| formula | symmetry | case | functional | remark | result |
|---|---|---|---|---|---|
| ZrIr₂Zn(110) | Fm3̄m, no. 225 | 6.6 Å film | HSE06 | doubtful | DOS within ~0.2 eV of EF 0.407 states/eV per atom |
| Mg₃Pt₇ | - | film with its surfaces parallel to the (100) planes, about 14 Å thick ({110} on the underlying cubic axes), with In for the outermost Mg | MS1 | - | DOS within ~0.2 eV of EF 0.535 states/eV per atom |
| SrRuIrGa₂ | I4̄m2, no. 119 | - | r2SCAN+SOC | - | DOS within ~0.2 eV of EF 0.705 states/eV per atom |
| Pd₄AuSn(010) | C2/m, no. 12 | 7.9 Å film | r2SCAN | - | DOS within ~0.2 eV of EF 0.482 states/eV per atom |
| YBiSe | P4/nmm | - | rev-vdW-DF2 | doubtful | DOS within ~0.2 eV of EF 0.052 states/eV per atom |
| Ti₃MoPt(001) | Cmcm, no. 63 | 8.8 Å film | mBEEF | - | DOS within ~0.2 eV of EF 0.760 states/eV per atom |
| Sc₂Rh₆B(111) | Fm3̄m, no. 225 | 18.3 Å film | r2SCAN | - | DOS within ~0.2 eV of EF 0.768 states/eV per atom |
| Zr₂Ge | - | film with its surfaces parallel to the (100) planes, about 8 Å thick | r2SCAN | - | DOS within ~0.2 eV of EF 1.145 states/eV per atom |
| YCoRuGe₂ | I4̄m2, no. 119 | - | PBEsol | - | DOS within ~0.2 eV of EF 0.437 states/eV per atom; GH 74.37 GPa; aggregate Young's modulus Y (VRH) 190.9 GPa; elastic constant C11 231.2 GPa; elastic constant C12 109.6 GPa; elastic constant C13 101.3 GPa |
| Mo₃Cr | P4/mmm, no. 123 | - | LDA | doubtful | DOS within ~0.2 eV of EF 0.639 states/eV per atom |
| YbPdBi | F-43m | (110) surface, 9.4 Å film | v2-sregTM | - | DOS within ~0.2 eV of EF 0.764 states/eV per atom |
| La3FeGa3Ge2 | P-62m | (10-10) surface, 6.2 Å film | PBEsol | - | DOS within ~0.2 eV of EF 1.047 states/eV per atom |
| ScZr4N5 | I4/m | (110) surface, 20.3 Å film | TASK | - | DOS within ~0.2 eV of EF 0.243 states/eV per atom |
| BaCuBiAs(100) | P4/nmm, no. 129 | 6.5 Å film | r2SCAN | doubtful | DOS within ~0.2 eV of EF 0.723 states/eV per atom |
| PdNiSb | F-43m | (110) surface, 8.3 Å film | WC | - | DOS within ~0.2 eV of EF 0.787 states/eV per atom |
| IrGe4 | Ccce | (001) surface, 8.5 Å film | optB88-vdW | - | DOS within ~0.2 eV of EF 0.482 states/eV per atom |